Simulation summary

[transition-state theory with Eckart tunneling on ωB97M-V//ωB97X-D3(BJ)] homogeneous gas reaction in which ReF6 and Al(C2H5)3 swap ligands to yield Re(C2H5)F5 and Al(C2H5)2F (remark: not checked against measurements; strong spin-orbit coupling is left out): log10 of the rate constant in cm³ molecule⁻¹ s⁻¹ (100 °C, high-pressure limit) = -18.2, log10 of the rate constant in cm³ molecule⁻¹ s⁻¹ (200 °C, high-pressure limit) = -17.7, log10 of the rate constant in cm³ molecule⁻¹ s⁻¹ (300 °C, high-pressure limit) = -17.3, log10 of the rate constant in cm³ molecule⁻¹ s⁻¹ (400 °C, high-pressure limit) = -17.0
[HSE06 hybrid DFT] alpha-GaN, interstitial rhodium atom (Rh_i), charge +1, spin 1, about C3v symmetry, nucleus: Ga with 4 N at 1.92 to 1.94 Å, 4.12 Å from the atom with the most spin, mean of 3 alike (remark: the isotropic part lacks core polarization): isotropic ⁶⁹Ga hyperfine coupling a = 80.1 MHz, axial ⁶⁹Ga hyperfine coupling b (A∥ = a + 2b) = 5.13 MHz